hybrid DFT (HSE06) run on near-interface V_P at the Al2O3/InP(001) interface, In-terminated, depth 8.0 Å into InP from interface 1 (top cation-terminated InP(001)/Al2O3 interface), bonded to 4 In (remark: one site in one model; this method missed its lab check) finished: A_iso(115In) of the atom with the highest spin population, q = 0 = 3035.4 MHz